α-quartz silicon(IV) oxide, Zr dopant on a Si site paired with a Zr dopant on a Si site, charge -1, spin 1/2, about C1 symmetry, nucleus: Zr with 4 O at 1.93 to 1.97 Å, part of the defect, 3.06 Å from the atom with the most spin by r²SCAN on HSE06 geometries (remark: a lower, rearranged state exists) → net spin on the atom (in its Voronoi cell) 0.259 electrons
AlI3(ads) → AlI2(ads) + I(ads) over Cp-precovered (3.7 per nm²) Al/Ni-terminated NiAl(110), surface cell area 1.64 nm² by optB88-vdW//rev-vdW-DF2 (remark: the same calculation in rev-vdW-DF2 missed its lab check on clean surfaces' barriers; the barrier may be too high, as the path starts above the reactants' lowest state; the saddle has no imaginary mode on a rigid slab; any barrier to entering the layer is left out) → energy of the transition state relative to the gas-phase reactant -0.09 eV
Ge [Fd-3m], Pb on Ge's site at the 90° Shockley partial, Burgers vector 1/6⟨112⟩, line along ⟨110⟩, glide plane (111), core structure: glide set, with the double-period reconstruction, one defect per 16.1 Å of line by r2SCAN meta-GGA → distance from Pb to its nearest atom (in the bulk, charge 0) 2.64 Å, Löwdin charge of Pb (in the bulk, charge 0) 0.17 e, relaxation volume (in the bulk, charge 0) 15.2 Å³
H3O⁺-mediated hydrolytic rupture of the Zr–N bond of the oxidized zirconium nitride surface model Zr(OH)3-NH2 in aqueous acid, hydrolytic pathway, 1 M etchant, 3 added explicit waters by ωB97M-V/SMD//B3LYP-D4 (remark: this method missed its lab check; the change with temperature is unreliable; the metal has fewer neighbors than in many solids, so may react far more easily than its film; the metal may hold too few waters; ωB97M-V's barriers on metals are below measured ones) → Gibbs energy barrier at 80 °C (largest rise from the reactants or any minimum reached first) 49.7 kJ/mol, log10 of the Eyring rate per bond in s⁻¹ (80 °C, 1 mol/L of etchant) 5.5, Gibbs energy barrier at 160 °C (largest rise from the reactants or any minimum reached first) 50.8 kJ/mol, log10 of the Eyring rate per bond in s⁻¹ (160 °C, 1 mol/L of etchant) 6.8
amorphous InGaO_x (In/Ga = 1/5), O atom (bonded to 3 Ga; 2.93 Å from the defect) at interstitial H (charge -1; as H on metal; nearest metals In at 1.7 Å, Ga at 2.3 Å, Ga at 2.7 Å, Ga at 2.9 Å and Ga at 3.0 Å) by HSE06 on r²SCAN geometries (remark: such values missed their lab check; a learned potential made the glass; usually not the lowest form at this charge; includes a lasting rearrangement of the glass) → quadrupole coupling C_Q of ¹⁷O 6.11 MHz
amorphous In-Ga oxide (In:Ga = 2:1), In atom (bonded to 6 O at 2.10 to 2.29 Å), defect-free, quenched sample 8 by LAK on r²SCAN geometries (remark: such values missed their lab check, which had only other elements; a learned potential made the glass) → quadrupole coupling C_Q of ¹¹⁵In 167 MHz
the gas-phase ion-pair formation e⁻ + ZrCl3(NSi2H6) → ZrCl3⁻ + NSi2H6⁺ (rearranged) + e⁻ by CCSD(T)//ωB97X-D3(BJ) (remark: not checked against measurements; a ground state's spin is unsure) → thermochemical threshold energy at 0 K 9.06 eV
amorphous oxide with a metal composition of In:Ga:Zn = 1:3:2, In atom (neighbours O at 2.10, 2.19, 2.20 and 2.51 Å; nearest metal Zn at 2.97 Å; 2.39 Å from the defect) with the most spin in its sphere at an O vacancy holding one H (charge 0; as H on metal; the missing O was bonded to 1 In and 2 Ga; nearest metals Ga at 1.8 Å, Ga at 2.0 Å, In at 2.4 Å, Zn at 3.3 Å and In at 3.6 Å) by r2SCAN meta-GGA (remark: not checked against measurements; a learned potential made the glass; this method's Ga and In couplings were 30 to 70% too small in two measured radicals; the isotropic part lacks core polarization; this form is never the stable one in HSE06) → isotropic ¹¹⁵In hyperfine coupling 6440 MHz, principal ¹¹⁵In hyperfine value (smallest in size) 6361 MHz, principal ¹¹⁵In hyperfine value (middle in size) 6367 MHz, principal ¹¹⁵In hyperfine value (largest in size) 6591 MHz
elemental silicon, B at a substitutional site paired with a Mn interstitial defect, M_tot = 5 μ_B at q = +1, M_tot = 4 μ_B at q = 0 by HSE06 hybrid DFT (remark: such values missed their lab check) → relaxation energy (charge +1, from the geometry of charge 0) 0.08 eV, Huang Rhys factor (charge +1, from the geometry of charge 0) 2.9, effective phonon energy (charge +1, along the +1/0 configuration coordinate) 29 meV, relaxation energy (charge 0, from the geometry of charge +1) 0.08 eV, Huang Rhys factor (charge 0, from the geometry of charge +1) 2.7, effective phonon energy (charge 0, along the +1/0 configuration coordinate) 28 meV
cobalt monosilicide [P213, No. 198], Cl interstitial defect, ground-state interstitial configuration, 2 Co + 2 Si nearest neighbours of Cl, Si host atoms displaced from ideal positions, μ_Cl from Cl2 gas by r2SCAN meta-GGA (remark: not checked against measurements; the small cell strains the interstitial, raising its energy) → solution energy (without zero-point energy) 8.89 eV, solution energy (with zero-point energy) 8.95 eV
short-circuited Al(001)/PbZr0.5Ti0.5O3(001)/Al(001) capacitor with a tetragonal P4mm film, 16 cation planes thick, ending in (Zr,Ti)O2 below and PbO above, ordered alloy, fcc Al strained to fit the film, abrupt single-domain model, polarized toward the top interface by PBEsol on r²SCAN+rVV10 geometries (remark: the same calculation in HSE06 missed its lab check; an electrode reconstructed; carriers spilled into the film in r2SCAN+rVV10, so barriers and fields reflect a pinned band edge, not the interface) → electron barrier (interface that the polarization points away from) -0.21 eV, electron barrier (interface that the polarization points toward) 0.66 eV, hole barrier (interface that the polarization points away from) 2.59 eV, hole barrier (interface that the polarization points toward) 1.72 eV
gas-phase reaction CH2CCHNH2 → CHCCHNH + H2 by ωB97M-V//PBE0-D3(BJ) (remark: this method missed its lab check on main-group barriers) → activation enthalpy at 298 K (one step) 303.9 kJ/mol
reaction of SnCl2F2 with HF to form SnClF3 and HCl in the gas phase by ωB97X-D3(BJ) → activation entropy at 298 K and 1 bar (from separated reactants, singlet path) -138.3 J/(mol K), zero-point contribution to the activation enthalpy (from separated reactants, singlet path) -3.5 kJ/mol
molybdenum mononitride [Pnma, No. 62], In diffusing by the vacancy mechanism, on the Mo site, paired with a V_Mo, axes b < c < a by r2SCAN meta-GGA (remark: this method missed its lab check; the perfect host can distort, which makes this less sure; a structure wasn't relaxed in its final electronic state) → activation energy of diffusion at a fixed vacancy concentration 2.25 eV
gaseous W(GeH3O)(OH)Cl2 by ωB97M-V//ωB97X-D3(BJ) → ground-state spin multiplicity 3
(0001) face of beta-Si3N4 carrying 6.0 NH2 sites and 6.0 NH sites per nm², band of the antisymmetric deformation of CH3 bonded to C (mixed with the antisymmetric deformation of CH3 bonded to N; 3 modes per cell) at the reacting site before the step N-Hf(NH2)(NEtMe)2* + NH3 → N-Hf(NH2)2(NEtMe)* + HNEtMe (earlier: Hf(NEtMe)4 binds at N-H and loses NEtMe as HNEtMe, then NH3 replaces the grafted group's NEtMe with NH2, releasing HNEtMe), cell area 1.5 nm² by GGA-PBEsol (remark: such values missed their lab check in r2SCAN+rVV10) → harmonic wavenumber (intensity-weighted mean) 1407 cm-1
A-type lanthanum sesquioxide, Si dopant on a La site paired with a H interstitial defect, C1-symmetric defect with net charge -2 by RPBE at r²SCAN's lattice (remark: the structure may be metastable in r2SCAN) → mean distance from H to 2 La neighbours (for the defect's H) 2.476 Å, mean distance from Si to 2 O neighbours (for the defect's Si) 1.736 Å
interstitial W inside the layer in free-standing monolayer 2H-MoS2 by r²SCAN+rVV10 (remark: the same atoms are lower as another defect; such values missed their lab check) → transition level above valence band (+1/0) 0.19 eV, transition level below conduction band (+1/0) 1.58 eV, transition level relative to the vacuum level (+1/0) -5.97 eV, transition level above valence band (0/-1) 2.07 eV, transition level below conduction band (0/-1) -0.30 eV, transition level relative to the vacuum level (0/-1) -4.09 eV
InGaZnO4 (R3m) doped with tungsten to 7.7×10²⁰ atoms/cm³ (6.25% of the zinc sites), Ga and Zn in separate layers, periodic neutral dopants, undoped r2SCAN lattice, site symmetry 3m, no SOC by TASK on r²SCAN geometries (remark: not checked against measurements) → mean energy of the majority-spin W d level in the conduction band (above the valence band edge) 4.76 eV, bottom of the majority-spin W d level in the conduction band (above the valence band edge) 4.72 eV, top of the majority-spin W d level in the conduction band (above the valence band edge) 4.78 eV, filling of the majority-spin W d level in the conduction band 0.0 %, share on W of the majority-spin W d level in the conduction band 62 %
lattice diffusion of F in Ir by r2SCAN meta-GGA (remark: this method missed its lab check) → activation energy including any defect formation 2.94 eV
rhombohedral lanthanum aluminium oxide [R-3c, No. 167], Fe dopant on an Al site, ground-state structure at each charge state q by HSE06 hybrid DFT (remark: rough, as the host's stress is far from linear; the spin is unsure; the supercell may bias an open shell's anisotropy; a doubtful electronic state; it may have changed its form; not checked against measurements) → transition level above the valence band top at -2% biaxial strain in the (001) plane (+1/0) 1.273 eV
a-Y2O3, reaction Y-O + NH3 → Y-NH2 + H-O of one molecule with one Y-O bond, one typical site with d(Y–O) = 2.21 Å, CN(attacked Y) = 6 O, CN(leaving O) = 4 Y, ∠Y–O–Y = 94°, 106° and 132° to this bond by PBE0-D3(BJ) on r²SCAN+rVV10 geometries (remark: a learned potential made the glass) → theoretical gap of the cell at Γ (before the molecule comes) 6.05 eV, theoretical gap of the cell at Γ (with the molecule beside it, before it reacts) 5.96 eV
carbon [Fd-3m, No. 227], Ge at a substitutional site paired with S at a substitutional site, charge -1, spin 1/2, about Cs symmetry, nucleus: Ge with 3 C at 1.77 to 1.78 Å and 1 S at 1.98 Å, part of the defect, 2.71 Å from the atom with the most spin by PBEsol on HSE06 geometries (remark: the isotropic part lacks core polarization) → isotropic ⁷³Ge hyperfine coupling a -17.4 MHz, axial ⁷³Ge hyperfine coupling b (A∥ = a + 2b) -0.19 MHz
N_O point defect close to the interface of amorphous HfO2 on amorphous InGa3Zn2O8, 0.6 Å into the amorphous InGa3Zn2O8 from interface 1, at a site bonded to 1 Ga + 1 Hf + 1 Zn, Fermi level at the VBM of amorphous InGa3Zn2O8, against N2 molecules and O2 molecules by HISS (remark: one site in one model; not checked against measurements) → formation energy (charge 0) 4.65 eV, formation energy (charge -1) 7.75 eV
reaction Zr(CH2)(CH3)Cp2* → Zr(CH3)Cp2* + CH2* on Si-terminated ZrSi2(021) (axes c < a < b) by optB88-vdW//rev-vdW-DF2 (remark: the same calculation in rev-vdW-DF2 missed its lab check) → activation barrier from the adsorbed reactant 0.46 eV
acetic acid adsorbed on bare TiC(100), coverage 0.82 per nm², intact by r²SCAN+rVV10 (remark: this method missed its lab check) → adsorption energy (negative if bound) -1.10 eV
carborundum [P63mc, No. 186], 6H phase, sheared along [-12-10] on (10-10), remaining stresses zero by GGA-PBEsol → true shear stress (at 21% shear strain) 30.4 GPa, true shear stress (at 24.5% shear strain) 31.8 GPa, true shear stress (at 28% shear strain) 32.3 GPa, true shear stress (at 31.5% shear strain) 31.8 GPa, true shear stress (at 35% shear strain) 30.1 GPa
nickel [Fm-3m, No. 225], (775) surface, unreconstructed (111) vicinal by RPBE on rescaled PBEsol geometries (remark: not checked against measurements) → work function 4.7 eV [expt.: Ni (Fm-3m): work function 4.96 eV (average value)]
Aurivillius-phase strontium bismuth tantalum oxide [Cmc21, No. 36], Ir dopant on a Bi site, each chemical potential set to the energy per atom of the pure element by HSE06 hybrid DFT (remark: a hybrid suits this metal reservoir poorly; not checked against measurements) → formation energy with Fermi level in mid gap 3.14 eV, most stable charge with Fermi level in mid gap 0.00 e, formation energy with Fermi level at valence band top (charge +4) -2.57 eV, formation energy with Fermi level at valence band top (charge +3) -1.84 eV, formation energy with Fermi level at valence band top (charge +1) 1.30 eV, formation energy with Fermi level at valence band top (charge 0) 3.14 eV
the aqueous cleavage of the Ge-Ge bond of Ge(OH)3-GeH3 (a cluster model of germanium) by HF with H3O⁺, 3 further explicit waters, etchant at 1 mol/L, its parts already together, associative path by LC-ωPBE-D3(BJ)/SMD//B3LYP-D4 (remark: this method missed its lab check; in ωB97M-V/SMD it lies below a neighboring minimum, so is no barrier from that side) → Gibbs energy of the third transition state relative to the separated reactants (H transfer, 25 °C) 181.1 kJ/mol
gas-phase ligand exchange Ni(CH2CHCH2)Cp + Al(N(CH3)2)3 → Ni(N(CH3)2)Cp + Al(CH2CHCH2)(N(CH3)2)2 by collision-limit rate theory on r²SCAN-D4//ωB97X-D3(BJ) (remark: not checked against measurements; no saddle was found, and the real rate may be far lower; one step's saddle wasn't found in DFT; needs a change of spin, so may be far slower) → log10 of an upper bound on the rate constant in cm³ molecule⁻¹ s⁻¹ (100 °C, singlet path, high-pressure limit) -26.7, log10 of an upper bound on the rate constant in cm³ molecule⁻¹ s⁻¹ (200 °C, singlet path, high-pressure limit) -22.5, log10 of an upper bound on the rate constant in cm³ molecule⁻¹ s⁻¹ (300 °C, singlet path, high-pressure limit) -19.8, log10 of an upper bound on the rate constant in cm³ molecule⁻¹ s⁻¹ (400 °C, singlet path, high-pressure limit) -17.9
zinc-blende InAs [F-43m], Sn on As's site, charge +1, 2 unpaired electrons, no free-carrier scattering, 1e20 defects/cm³ by PBEsol (partly with r²SCAN force constants) + T-matrix and Boltzmann transport (remark: the same calculation in r2SCAN missed its lab check on dopants that give free carriers; the defect's scattering is probably a little low; leaves out scattering by the defect's spin or reorientation; rough, as its electronic state depends on the k-points; the host's gap nearly or wholly closes in this functional) → lattice thermal conductivity at 300 K (with only the defect's force-constant change) 11.8 W/(m K)